{"compound": "S₂Se", "space_group": "P1, No. 1", "method": "r2SCAN+rVV10", "computed band gap [eV]": 1.44}
{"compound": "GdO₃Y", "space_group": "Pnma, No. 62", "method": "HSE06", "computed band gap [eV]": 6.16}
{"compound": "C₂₂H₃₀MgO₁₀", "space_group": "P1̄, No. 2", "method": "HSE06", "computed band gap [eV]": 4.47}
{"compound": "BaBe₂F₈Zn", "space_group": "C2/m, No. 12", "method": "r²SCAN", "computed band gap [eV]": 6.74}
{"compound": "O₉SrV₄", "space_group": "P4/n, No. 85", "method": "HSE06", "computed band gap [eV]": 3.99}
{"compound": "HgO₂Sr", "space_group": "R3̄m, No. 166", "method": "HSE06", "computed band gap [eV]": 3.97}
{"compound": "IrNi₂Pt₂Rh₂", "space_group": "C2/m, No. 12", "method": "r²SCAN", "computed band gap [eV]": 0.00}
{"compound": "FO₅TiTlW", "space_group": "Ima2, No. 46", "method": "HSE06", "computed band gap [eV]": 4.33}
{"compound": "C4H8AgNO2S", "space_group": "P212121", "method": "HSE06", "computed band gap [eV]": 4.88}
{"compound": "AgInTe₃Zr", "space_group": "P2₁/m, No. 11", "method": "HSE06", "computed band gap [eV]": 0.22}
{"compound": "AgCa₆In₃", "space_group": "P2₁/m, No. 11", "method": "r²SCAN", "computed band gap [eV]": 0.00}
{"compound": "La₃Ni₃Zn", "space_group": "Cmcm, No. 63", "method": "r²SCAN", "computed band gap [eV]": 0.00}
{"compound": "Na2BaNpCl8", "space_group": "P2/m", "method": "r2SCAN+rVV10", "computed band gap [eV]": 1.39}
{"compound": "GaMg₂Si", "space_group": "P2₁/m, No. 11", "method": "HSE06", "computed band gap [eV]": 0.00}
{"compound": "InMg₂SnSr", "space_group": "I4mm, No. 107", "method": "r²SCAN", "computed band gap [eV]": 0.00}
{"compound": "BaCu₃F₉", "space_group": "Amm2, No. 38", "method": "HSE06", "computed band gap [eV]": 1.09}